{"compound": "amorphous InGaZnO4 with a low mass density of 4.75 g cm⁻³", "system": "O atom (bonded to 4 Zn; 2.64 Å from the defect) at an O vacancy holding one H (charge -1; as H on metal; the missing O was bonded to 2 In and 1 Zn; nearest metals In at 2.1 Å, In at 2.1 Å, Zn at 2.2 Å, Zn at 2.7 Å and Zn at 3.6 Å)", "method": "LAK on r²SCAN geometries", "remark": "such values missed their lab check; a learned potential made the glass; metals trap two of the electrons, and in HSE06 such forms are almost never as stable as charge +1", "quadrupole coupling C_Q of ¹⁷O [MHz]": -2.83}